Crystal	Case	Method	Zr–F interatomic distance [Å]
gaseous ZrF⁻	triplet, anion of: zirconium monofluoride	ωB97X-D3(BJ)	1.956